## sinoite (disilicon dinitride oxide), F–vacancy complex (F_O–v_Si), charge -2, spin 1/2, about C1 symmetry, nucleus: O with 2 Si at 1.61 to 1.63 Å, 2.78 Å from the atom with the most spin
HSE results
isotropic ¹⁷O HFCC: 3.33 MHz
axial component of the ¹⁷O hyperfine tensor, (A∥ − A_iso)/2: 0.20 MHz
¹⁷O nuclear quadrupole coupling e²Qq/h: -5.43 MHz
quadrupolar asymmetry parameter η_Q: 0.07
atomic spin population (Voronoi partitioning): -0.001 electrons

## alpha-quartz silicon(IV) oxide (P3221), oxygen divacancy (v_O–v_O), charge -1, spin 1/2, about C2 symmetry, nucleus: O with 2 Si at 1.59 to 1.68 Å, 1.68 Å from the atom with the most spin, mean of 2 alike
DD-PBE0 on HSE06 geometries results
isotropic ¹⁷O HFCC: 5.49 MHz
axial component of the ¹⁷O hyperfine tensor, (A∥ − A_iso)/2: -1.06 MHz
¹⁷O nuclear quadrupole coupling e²Qq/h: -5.74 MHz
atomic spin population (Voronoi partitioning): 0.021 electrons

## indium gallium zinc oxide (P2/m), Hf–vacancy complex (Hf_In–v_Ga), Ga and Zn ordered in rows, charge -1, spin 1/2, on the In site with 6 O at a mean 2.19 Å, about C1 symmetry, nucleus: O with 2 Zn at 1.96 Å and 1 Ga at 2.17 Å, with the most spin
r2SCAN on HSE06 geometries results
remark: in a test radical the isotropic part was over 25% off the all-electron value
isotropic ¹⁷O HFCC: -96.0 MHz
axial component of the ¹⁷O hyperfine tensor, (A∥ − A_iso)/2: -115 MHz

## monoclinic hafnium(IV) oxide, C at an interstitial site (C_i), charge +3, spin 1/2, about C1 symmetry, nucleus: O with 1 C at 1.36 Å and 3 Hf at 2.19 to 2.33 Å, 1.36 Å from the atom with the most spin
HSE results
remark: this charge is never the stable one
isotropic ¹⁷O HFCC: -35.5 MHz
axial component of the ¹⁷O hyperfine tensor, (A∥ − A_iso)/2: -18.4 MHz
¹⁷O nuclear quadrupole coupling e²Qq/h: -7.59 MHz
quadrupolar asymmetry parameter η_Q: 0.29
atomic spin population (Voronoi partitioning): 0.099 electrons
net s-electron spin within the atom's projector augmented-wave sphere: 0.004 electrons

## bixbyite diindium trioxide (Ia-3), Zn–vacancy complex (Zn_In–v_In), charge -1, spin 1/2, on the In site with 6 O at a mean 2.18 Å and the In site with 6 O at a mean 2.19 Å, about C1 symmetry, nucleus: O with 1 O at 1.31 Å and 1 In at 2.35 Å, 1.31 Å from the atom with the most spin
DD-PBE0 on HSE06 geometries results
isotropic ¹⁷O HFCC: -41.4 MHz
axial component of the ¹⁷O hyperfine tensor, (A∥ − A_iso)/2: -73.5 MHz
¹⁷O nuclear quadrupole coupling e²Qq/h: -13.8 MHz
atomic spin population (Voronoi partitioning): 0.416 electrons

## zinc monoxide, Zn vacancy defect (v_Zn), charge 0, spin 1, about Cs symmetry, nucleus: O with 4 Zn at 1.96 to 1.98 Å, 3.02 Å from the atom with the most spin, mean of 2 alike
DD-PBE0 on HSE06 geometries results
isotropic ¹⁷O HFCC: -1.65 MHz
axial component of the ¹⁷O hyperfine tensor, (A∥ − A_iso)/2: -2.78 MHz
¹⁷O nuclear quadrupole coupling e²Qq/h: -0.52 MHz
atomic spin population (Voronoi partitioning): 0.029 electrons

## alpha-Al2O3 (R-3c), vacancy of O next to a vacancy of O, charge -1, spin 1/2, about Ci symmetry, nucleus: O with 4 Al at 1.84 to 1.99 Å, 3.97 Å from the atom with the most spin, mean of 2 alike
HSE results
isotropic ¹⁷O HFCC: -43.1 MHz
axial component of the ¹⁷O hyperfine tensor, (A∥ − A_iso)/2: -3.04 MHz
¹⁷O nuclear quadrupole coupling e²Qq/h: 2.50 MHz
quadrupolar asymmetry parameter η_Q: 0.59
atomic spin population (Voronoi partitioning): 0.024 electrons
net s-electron spin within the atom's projector augmented-wave sphere: 0.004 electrons

## monoclinic gallium sesquioxide, Ga self-interstitial (Ga_i), charge +2, spin 1/2, about Cs symmetry, nucleus: O with 3 Ga at 1.85 to 1.98 Å, 2.94 Å from the atom with the most spin, mean of 2 alike
r2SCAN on HSE06 geometries results
remark: this charge is never the stable one; in a test radical the isotropic part was over 25% off the all-electron value
isotropic ¹⁷O HFCC: -89.0 MHz
axial component of the ¹⁷O hyperfine tensor, (A∥ − A_iso)/2: -13.0 MHz